Relaxed structures from a DFT study of S on P's site at the P core of the Lomer edge dislocation in GaP (F-43m)

They can include metastable forms and reference structures, such as a clean host or a free molecule. Learned potentials proposed many of the starting structures, and made any amorphous part.

The defect in the dipole's cell (Ga280P279S, charge +1), relaxed in r2SCAN:
560
Lattice="19.1433 -19.3605 -1.9294 19.1434 19.3605 1.9258 0 0 15.4207" pbc="T T T"
Ga 19.164 -17.303 -0.002
P 17.353 -15.868 -0.002
P 21.178 -15.921 -0.002
Ga 19.657 -11.772 -0.002
Ga 23.493 -11.807 -0.002
Ga 15.911 -11.668 -0.001
Ga 12.145 -11.486 0
P 25.491 -10.458 -0.003
P 21.593 -10.389 -0.003
P 14.081 -10.257 -0.001
P 17.821 -10.336 -0.002
P 10.207 -10.244 -0.001
Ga 8.295 -6.409 -0.001
Ga 12.119 -6.408 -0.001
Ga 15.87 -6.308 -0.001
Ga 19.59 -6.221 -0.002
Ga 23.447 -6.21 -0.003
Ga 27.377 -6.129 -0.003
Ga 31.325 -6.129 -0.003
P 10.207 -5.157 -0.001
P 6.459 -5.022 -0.001
P 13.955 -5.022 -0.001
P 17.656 -4.84 -0.002
P 21.467 -4.827 -0.002
P 25.353 -4.771 -0.003
P 33.348 -4.771 -0.003
P 29.351 -4.656 -0.003
Ga 8.996 -1.187 -0.001
Ga 11.417 -1.188 -0.001
Ga 5.326 -0.79 0
Ga 15.088 -0.789 -0.001
Ga 1.472 -0.715 0
Ga 18.942 -0.715 -0.002
Ga 22.823 -0.672 -0.002
Ga 35.879 -0.672 -0.003
Ga 26.764 -0.581 0.001
Ga 31.938 -0.581 0
P 18.788 -18.648 1.927
Ga 21.397 -14.555 1.925
Ga 17.587 -14.509 1.927
P 23.405 -13.203 1.925
P 19.543 -13.14 1.925
P 15.84 -12.994 1.926
Ga 10.207 -8.953 1.93
Ga 14.068 -8.962 1.928
Ga 17.824 -8.996 1.926
Ga 21.597 -8.999 1.925
Ga 25.483 -9.027 1.925
P 8.272 -7.7 1.927
P 12.142 -7.7 1.927
P 15.948 -7.624 1.926
P 19.689 -7.59 1.925
P 23.529 -7.613 1.925
P 27.417 -7.564 1.925
Ga 10.207 -3.877 1.927
Ga 6.578 -3.713 1.927
Ga 13.837 -3.713 1.927
Ga 17.462 -3.482 1.926
Ga 21.28 -3.453 1.925
Ga 25.215 -3.376 1.925
Ga 33.487 -3.377 1.924
Ga 29.351 -3.23 1.925
P 8.451 -2.426 1.927
P 11.963 -2.426 1.927
P 4.918 -2.127 1.927
P 15.495 -2.127 1.926
P 19.282 -2.064 1.926
P 23.141 -2.032 1.925
P 35.561 -2.032 1.924
P 27.149 -1.928 1.925
P 31.553 -1.928 1.924
Ga 7.858 1.831 1.927
Ga 12.557 1.831 1.926
Ga 3.883 2.012 1.928
Ga 16.532 2.012 1.926
Ga 20.394 2.057 1.926
Ga 24.183 2.118 1.925
Ga 34.519 2.119 1.924
Ga 27.673 2.531 1.926
Ga 31.026 2.532 1.925
P 10.207 2.984 1.927
P 5.987 3.33 1.927
P 14.428 3.329 1.926
P 18.38 3.439 1.926
P 22.205 3.492 1.926
P 25.775 3.785 1.925
P 32.926 3.784 1.925
S 29.35 4.122 1.925
Ga 8.268 7.414 1.927
Ga 12.146 7.413 1.926
Ga 16.065 7.553 1.926
Ga 19.901 7.588 1.926
Ga 23.647 7.693 1.925
Ga 27.413 7.874 1.924
P 10.207 8.881 1.926
P 14.066 8.903 1.926
P 17.965 8.971 1.926
P 21.737 9.024 1.925
P 25.477 9.103 1.925
Ga 19.967 13.139 1.926
Ga 23.687 13.053 1.925
Ga 16.112 13.15 1.926
P 18.091 14.534 1.926
P 21.901 14.521 1.926
Ga 26.763 -0.581 3.848
Ga 31.939 -0.581 3.848
P 27.406 6.569 3.838
P 31.295 6.568 3.839
Ga 19.175 -17.303 3.855
P 17.37 -15.868 3.854
P 21.186 -15.92 3.853
Ga 19.657 -11.772 3.853
Ga 23.493 -11.807 3.853
Ga 15.911 -11.669 3.856
Ga 12.144 -11.505 3.857
P 25.491 -10.458 3.852
P 21.593 -10.389 3.852
P 10.207 -10.255 3.852
P 14.076 -10.265 3.85
P 17.821 -10.337 3.853
Ga 8.295 -6.41 3.856
Ga 12.119 -6.409 3.855
Ga 15.87 -6.308 3.854
Ga 19.59 -6.221 3.853
Ga 23.447 -6.21 3.852
Ga 27.377 -6.129 3.852
Ga 31.325 -6.129 3.852
P 10.207 -5.158 3.855
P 6.459 -5.022 3.855
P 13.955 -5.022 3.854
P 17.656 -4.84 3.853
P 21.467 -4.827 3.853
P 25.353 -4.771 3.852
P 33.348 -4.771 3.852
P 29.351 -4.656 3.853
Ga 8.997 -1.188 3.854
Ga 11.418 -1.188 3.855
Ga 5.326 -0.79 3.855
Ga 15.088 -0.79 3.854
Ga 1.472 -0.715 3.855
Ga 18.942 -0.715 3.853
Ga 22.823 -0.672 3.852
Ga 35.879 -0.672 3.851
P 7.425 0.516 3.855
P 12.988 0.516 3.854
P 3.519 0.666 3.856
P 16.895 0.666 3.854
P 20.769 0.713 3.854
P 24.654 0.787 3.854
P 34.048 0.788 3.853
P 28.233 1.298 3.857
P 30.469 1.297 3.857
Ga 10.207 4.45 3.854
Ga 6.151 4.713 3.854
Ga 14.263 4.713 3.854
Ga 18.16 4.806 3.853
Ga 21.971 4.851 3.855
Ga 25.646 5.089 3.866
Ga 33.056 5.089 3.865
Ga 29.35 5.417 3.921
P 8.247 5.969 3.854
P 12.167 5.968 3.854
P 16.152 6.157 3.854
P 20.015 6.22 3.853
P 23.718 6.366 3.853
Ga 10.207 10.324 3.854
Ga 14.075 10.333 3.854
Ga 17.961 10.361 3.854
Ga 21.734 10.365 3.853
Ga 25.489 10.398 3.854
P 16.028 11.747 3.854
P 23.61 11.736 3.853
P 12.141 11.796 3.854
P 19.868 11.77 3.853
Ga 18.278 15.907 3.854
Ga 22.096 15.878 3.854
P 20.275 17.296 3.853
P 18.791 -18.648 5.781
Ga 21.4 -14.553 5.781
Ga 17.589 -14.507 5.782
P 23.407 -13.202 5.78
P 19.546 -13.139 5.781
P 15.84 -12.994 5.782
Ga 10.207 -8.961 5.783
Ga 14.066 -8.968 5.781
Ga 17.824 -8.996 5.781
Ga 21.597 -8.999 5.78
Ga 25.483 -9.027 5.78
P 8.273 -7.705 5.781
P 12.141 -7.704 5.781
P 15.945 -7.628 5.78
P 19.689 -7.59 5.781
P 23.53 -7.613 5.78
P 27.417 -7.564 5.78
Ga 10.207 -3.878 5.783
Ga 6.578 -3.714 5.783
Ga 13.836 -3.714 5.782
Ga 17.461 -3.483 5.781
Ga 21.281 -3.453 5.78
Ga 25.217 -3.373 5.778
Ga 33.485 -3.373 5.778
Ga 29.351 -3.225 5.778
P 8.451 -2.426 5.782
P 11.963 -2.427 5.782
P 4.919 -2.128 5.783
P 15.495 -2.127 5.781
P 19.282 -2.065 5.781
P 23.141 -2.031 5.78
P 35.56 -2.031 5.779
P 27.15 -1.922 5.777
P 31.552 -1.922 5.777
Ga 7.86 1.832 5.782
Ga 12.554 1.832 5.782
Ga 3.888 2.012 5.783
Ga 16.526 2.012 5.781
Ga 20.382 2.058 5.782
Ga 24.163 2.116 5.785
Ga 34.539 2.116 5.784
Ga 27.687 2.571 5.793
Ga 31.014 2.571 5.793
P 10.207 2.984 5.782
P 5.99 3.33 5.782
P 14.424 3.33 5.782
P 18.372 3.44 5.782
P 22.188 3.492 5.782
P 25.75 3.769 5.787
P 32.951 3.768 5.786
P 29.351 4.104 5.788
Ga 8.268 7.414 5.782
Ga 12.146 7.413 5.782
Ga 16.065 7.553 5.781
Ga 19.901 7.588 5.781
Ga 23.647 7.692 5.782
Ga 27.414 7.855 5.783
P 10.207 8.881 5.782
P 14.066 8.903 5.781
P 17.965 8.971 5.781
P 21.737 9.024 5.78
P 25.482 9.096 5.777
Ga 19.967 13.139 5.781
Ga 23.687 13.052 5.781
Ga 16.112 13.15 5.781
P 18.091 14.533 5.781
P 21.901 14.52 5.781
Ga 19.176 -17.302 7.709
P 17.37 -15.868 7.708
P 21.187 -15.92 7.708
Ga 19.659 -11.771 7.709
Ga 23.494 -11.806 7.708
Ga 15.912 -11.667 7.709
Ga 12.146 -11.503 7.709
P 25.492 -10.457 7.708
P 21.594 -10.388 7.708
P 10.207 -10.256 7.709
P 14.078 -10.262 7.709
P 17.823 -10.336 7.709
Ga 8.295 -6.413 7.71
Ga 12.118 -6.413 7.709
Ga 15.869 -6.311 7.709
Ga 19.59 -6.221 7.708
Ga 23.447 -6.209 7.707
Ga 27.377 -6.127 7.707
Ga 31.324 -6.127 7.707
P 10.207 -5.16 7.709
P 6.46 -5.024 7.709
P 13.954 -5.024 7.709
P 17.655 -4.842 7.708
P 21.467 -4.827 7.708
P 25.354 -4.769 7.707
P 33.348 -4.769 7.706
P 29.351 -4.654 7.706
Ga 8.997 -1.188 7.709
Ga 11.418 -1.188 7.709
Ga 5.327 -0.79 7.71
Ga 15.087 -0.79 7.709
Ga 1.474 -0.715 7.71
Ga 18.94 -0.715 7.709
Ga 22.822 -0.671 7.709
Ga 35.879 -0.671 7.708
Ga 26.77 -0.579 7.709
Ga 31.931 -0.579 7.708
P 7.426 0.516 7.71
P 12.988 0.516 7.709
P 3.521 0.666 7.71
P 16.893 0.666 7.709
P 20.766 0.713 7.709
P 24.651 0.785 7.71
P 34.051 0.785 7.708
P 28.229 1.289 7.71
P 30.472 1.289 7.71
Ga 10.207 4.45 7.709
Ga 6.152 4.713 7.71
Ga 14.262 4.713 7.709
Ga 18.158 4.807 7.709
Ga 21.969 4.853 7.71
Ga 25.652 5.095 7.714
Ga 33.049 5.095 7.713
Ga 29.35 5.374 7.715
P 8.248 5.969 7.709
P 12.167 5.969 7.709
P 16.15 6.158 7.709
P 20.012 6.221 7.709
P 23.717 6.366 7.709
P 27.415 6.569 7.707
P 31.286 6.569 7.707
Ga 10.207 10.325 7.709
Ga 14.075 10.334 7.709
Ga 17.96 10.361 7.709
Ga 21.734 10.365 7.708
Ga 25.491 10.392 7.707
P 16.028 11.747 7.709
P 23.612 11.733 7.707
P 12.141 11.797 7.709
P 19.868 11.77 7.708
Ga 18.277 15.908 7.709
Ga 22.096 15.877 7.709
P 20.276 17.296 7.709
P 18.791 -18.648 9.636
Ga 21.4 -14.553 9.636
Ga 17.589 -14.507 9.635
P 23.407 -13.202 9.635
P 19.546 -13.139 9.636
P 15.84 -12.995 9.636
Ga 10.207 -8.961 9.636
Ga 14.066 -8.968 9.638
Ga 17.824 -8.996 9.637
Ga 21.598 -8.998 9.636
Ga 25.484 -9.026 9.635
P 8.273 -7.705 9.638
P 12.141 -7.704 9.637
P 15.945 -7.628 9.638
P 19.69 -7.59 9.636
P 23.53 -7.611 9.635
P 27.417 -7.562 9.635
Ga 10.207 -3.878 9.636
Ga 6.578 -3.714 9.637
Ga 13.836 -3.714 9.636
Ga 17.461 -3.483 9.636
Ga 21.28 -3.453 9.636
Ga 25.217 -3.374 9.635
Ga 33.485 -3.374 9.635
Ga 29.351 -3.225 9.635
P 8.451 -2.427 9.636
P 11.963 -2.427 9.637
P 4.919 -2.128 9.637
P 15.495 -2.127 9.636
P 19.281 -2.065 9.636
P 23.14 -2.033 9.636
P 35.561 -2.033 9.635
P 27.148 -1.928 9.635
P 31.553 -1.928 9.635
Ga 7.86 1.831 9.637
Ga 12.554 1.832 9.637
Ga 3.889 2.012 9.638
Ga 16.525 2.012 9.636
Ga 20.382 2.058 9.636
Ga 24.165 2.119 9.636
Ga 34.536 2.119 9.635
Ga 27.696 2.574 9.636
Ga 31.005 2.574 9.636
P 10.207 2.984 9.637
P 5.991 3.33 9.637
P 14.424 3.33 9.637
P 18.371 3.44 9.636
P 22.188 3.492 9.636
P 25.754 3.768 9.636
P 32.948 3.768 9.635
P 29.351 4.115 9.635
Ga 8.269 7.414 9.637
Ga 12.146 7.414 9.637
Ga 16.064 7.554 9.637
Ga 19.899 7.589 9.636
Ga 23.646 7.693 9.636
Ga 27.411 7.857 9.635
P 10.207 8.882 9.637
P 14.065 8.904 9.637
P 17.964 8.972 9.637
P 21.735 9.025 9.636
P 25.48 9.098 9.635
Ga 23.689 13.049 9.635
Ga 19.967 13.139 9.636
Ga 16.111 13.151 9.636
P 18.091 14.534 9.636
P 21.902 14.519 9.636
Ga 19.175 -17.303 11.563
P 17.37 -15.869 11.562
P 21.186 -15.921 11.563
Ga 19.658 -11.772 11.563
Ga 23.493 -11.806 11.563
Ga 15.911 -11.669 11.562
Ga 12.143 -11.506 11.561
P 25.492 -10.457 11.563
P 21.593 -10.388 11.563
P 10.207 -10.255 11.567
P 14.075 -10.265 11.568
P 17.821 -10.337 11.564
Ga 8.295 -6.41 11.563
Ga 12.119 -6.409 11.563
Ga 15.87 -6.308 11.564
Ga 19.59 -6.221 11.564
Ga 23.447 -6.209 11.564
Ga 27.378 -6.127 11.563
Ga 31.324 -6.127 11.563
P 10.207 -5.158 11.564
P 6.459 -5.022 11.565
P 13.955 -5.022 11.564
P 17.656 -4.84 11.564
P 21.467 -4.827 11.564
P 25.354 -4.769 11.564
P 33.347 -4.769 11.563
P 29.351 -4.654 11.564
Ga 8.997 -1.188 11.564
Ga 11.417 -1.188 11.564
Ga 5.327 -0.79 11.565
Ga 15.087 -0.79 11.564
Ga 1.474 -0.715 11.565
Ga 18.94 -0.715 11.563
Ga 22.822 -0.671 11.562
Ga 35.879 -0.671 11.561
Ga 26.771 -0.579 11.562
Ga 31.931 -0.579 11.561
P 7.426 0.516 11.565
P 12.987 0.516 11.564
P 3.521 0.666 11.565
P 16.893 0.666 11.563
P 20.766 0.712 11.563
P 24.651 0.785 11.562
P 34.05 0.785 11.561
P 28.23 1.289 11.562
P 30.472 1.289 11.562
Ga 10.207 4.45 11.565
Ga 6.152 4.713 11.565
Ga 14.262 4.713 11.564
Ga 18.158 4.807 11.564
Ga 21.969 4.853 11.562
Ga 25.652 5.095 11.558
Ga 33.049 5.095 11.558
Ga 29.351 5.373 11.556
P 8.248 5.969 11.565
P 12.167 5.969 11.564
P 16.15 6.158 11.564
P 20.012 6.221 11.564
P 23.717 6.366 11.562
P 27.415 6.569 11.563
P 31.286 6.569 11.563
Ga 10.207 10.326 11.565
Ga 14.074 10.335 11.564
Ga 17.96 10.362 11.564
Ga 21.734 10.365 11.563
Ga 25.491 10.392 11.564
P 16.028 11.749 11.564
P 23.612 11.733 11.564
P 12.141 11.798 11.564
P 19.868 11.77 11.564
Ga 18.278 15.907 11.564
Ga 22.096 15.877 11.563
P 20.276 17.295 11.563
P 18.788 -18.648 13.491
Ga 21.397 -14.554 13.491
Ga 17.587 -14.509 13.49
P 23.405 -13.203 13.491
P 19.543 -13.14 13.491
P 15.84 -12.994 13.492
Ga 10.207 -8.953 13.489
Ga 14.068 -8.962 13.49
Ga 17.824 -8.996 13.491
Ga 21.597 -8.999 13.491
Ga 25.483 -9.027 13.49
P 8.272 -7.7 13.492
P 12.142 -7.7 13.492
P 15.947 -7.625 13.492
P 19.689 -7.59 13.491
P 23.53 -7.613 13.491
P 27.417 -7.564 13.49
Ga 10.207 -3.877 13.492
Ga 6.577 -3.713 13.492
Ga 13.837 -3.713 13.492
Ga 17.462 -3.482 13.491
Ga 21.281 -3.452 13.491
Ga 25.217 -3.373 13.492
Ga 33.485 -3.373 13.492
Ga 29.351 -3.225 13.492
P 8.451 -2.426 13.492
P 11.963 -2.427 13.492
P 4.918 -2.127 13.493
P 15.495 -2.127 13.491
P 19.282 -2.064 13.491
P 23.141 -2.031 13.491
P 35.56 -2.031 13.49
P 27.15 -1.922 13.493
P 31.552 -1.923 13.492
Ga 7.86 1.832 13.492
Ga 12.554 1.832 13.492
Ga 3.888 2.012 13.493
Ga 16.526 2.012 13.491
Ga 20.382 2.058 13.49
Ga 24.163 2.116 13.487
Ga 34.538 2.116 13.486
Ga 27.687 2.572 13.479
Ga 31.013 2.571 13.479
P 10.207 2.984 13.492
P 5.99 3.33 13.492
P 14.424 3.33 13.492
P 18.372 3.44 13.491
P 22.188 3.491 13.49
P 25.75 3.769 13.484
P 32.951 3.768 13.484
P 29.35 4.104 13.483
Ga 8.268 7.414 13.492
Ga 12.146 7.414 13.492
Ga 16.065 7.554 13.492
Ga 19.901 7.588 13.491
Ga 23.647 7.692 13.489
Ga 27.414 7.856 13.487
P 10.207 8.882 13.492
P 14.066 8.903 13.492
P 17.965 8.971 13.492
P 21.737 9.024 13.491
P 25.482 9.096 13.494
Ga 19.967 13.139 13.492
Ga 23.687 13.052 13.49
Ga 16.111 13.152 13.492
P 18.091 14.534 13.492
P 21.901 14.52 13.491
P 7.425 0.516 15.42
P 12.988 0.516 15.419
P 3.519 0.666 15.42
P 16.895 0.666 15.418
P 20.769 0.713 15.418
P 24.654 0.787 15.418
P 34.048 0.787 15.416
P 28.232 1.298 15.414
P 30.468 1.297 15.414
Ga 10.207 4.45 15.42
Ga 6.151 4.713 15.42
Ga 14.263 4.713 15.42
Ga 18.16 4.806 15.419
Ga 21.971 4.851 15.418
Ga 25.646 5.09 15.405
Ga 33.056 5.089 15.405
Ga 29.351 5.418 15.35
P 8.247 5.969 15.42
P 12.167 5.969 15.42
P 16.152 6.157 15.419
P 20.015 6.22 15.419
P 23.718 6.366 15.419
P 27.406 6.569 15.431
P 31.296 6.569 15.433
Ga 10.207 10.325 15.42
Ga 14.075 10.334 15.42
Ga 17.961 10.361 15.419
Ga 21.734 10.365 15.418
Ga 25.49 10.398 15.417
P 16.028 11.747 15.419
P 23.61 11.736 15.418
P 12.141 11.797 15.42
P 19.868 11.77 15.419
Ga 18.277 15.908 15.42
Ga 22.096 15.878 15.419
P 20.275 17.296 15.419
